Simulation summary

Task: estimate the HSE06 on r2SCAN geometries result for a Zn atom (bonded to 4 O; 3.61 Å from the defect) at interstitial H (charge -1; as a hydroxyl; nearest metals Zn at 2.3 Å, Zn at 2.4 Å, Zn at 2.4 Å, Zn at 2.5 Å and In at 2.8 Å) in a-InZnO (In:Zn = 1:5) (remark: such values missed their lab check; a learned potential made the glass; it may ionize in a larger cell; metals trap two of the electrons, and in HSE06 such forms are almost never as stable as charge +1).
Answer: ⁶⁷Zn quadrupolar coupling constant C_Q 25.8 MHz

Task: estimate the scalar-relativistic r2SCAN result for an isolated pair of neutral Sn and Ba atoms (lowest electronic state found, spin-unrestricted).
Answer: ⟨S²⟩(R = 0.8 Å) 6.01, ⟨S²⟩(R = 0.9 Å) 6.01, ⟨S²⟩(R = 1 Å) 0.00, ⟨S²⟩(R = 1.1 Å) 0.00, ⟨S²⟩(R = 1.2 Å) 0.00 and ⟨S²⟩(R = 1.3 Å) 0.00

Task: estimate the ωB97M-V//r2SCAN+rVV10 result for the reaction La* + 3 Cl* + 2 CO(g) → La vacancy + LaCl3(CO)2(g) at a top La atom (originally bonded to 8 Cl) on LaCl₃ surface with (101̄0) orientation (1.96 nm² cell) (remark: not checked against measurements).
Answer: overall reaction energy per removed atom 4.55 eV

Q: What does ωB97M-V//ωB97X-D3(BJ) give for the gas-phase dissociation PO2I⁻ → POI⁻ + O (remark: not checked against measurements)?
A: The E_diss at 0 K is 5.61 eV.

Q: What does transition-state theory on r2SCAN+rVV10 give for the etch step *Ga + *OH + HBr(g) → *Ga-Br + H2O(g) (HBr turning OH into H2O) on slab of GaN(101̄0) with one OH adsorbed at each top-layer Ga site and one H at each top-layer N site (0.99 nm² cell) (remark: not checked against measurements; a higher saddle may lie on the way; the saddle covers only a later part of the step)?
A: The base-10 logarithm of the rate constant k (s⁻¹) for crossing the activation barrier from the initial state of the reaction path at 25 °C is 6.6, the base-10 logarithm of the rate constant k (s⁻¹) for crossing the activation barrier from the initial state of the reaction path at 250 °C is 9.2 and the base-10 logarithm of the rate constant k (s⁻¹) for crossing the activation barrier from the initial state of the reaction path at 600 °C is 10.7.

Task: estimate the r2SCAN+rVV10 result for the reaction Hf(CH3)4* → Hf vacancy + Hf(CH3)4(g) at a top Hf atom (originally bonded to 6 F) on a-HfF₄ (1.39 nm² cell) (remark: not checked against measurements; one site of one small amorphous model).
Answer: ΔE_des of the etch product 1.89 eV

Task: estimate the DFT (PBEsol) result for wz-GaN:Zn,Ti with 8.33% Zn and 8.33% Ti as percentages of all cation sites (stress-free, one quasi-random Ga40Zn4Ti4N48 cell) (remark: not checked against measurements).
Answer: k_t² 1.9 %

Task: estimate the RPBE//rev-vdW-DF2 result for the reaction Ru(Me-amd)* + H* → Ru* + HMe-amd* on Al-terminated RuAl(100) (HMe-amd: N,N'-dimethylacetamidine, Me-amd: N,N'-dimethylacetamidinate) (remark: the saddle is only one stage's, and another may be higher; a lower path, on which other bonds change too, may exist; DFT didn't follow the whole path).
Answer: E_TS − E_IS, with the reactants adsorbed separately as the initial state 1.43 eV